At the r²SCAN+U level, F2HfNiO2 in I41md shows a ΔHf of -3.05 eV atom⁻¹.